First-principles data

CsRbTe in F$\bar{4}$3m, No. 216
functional: DFT-r2SCAN
theoretical energy gap: 2.20 eV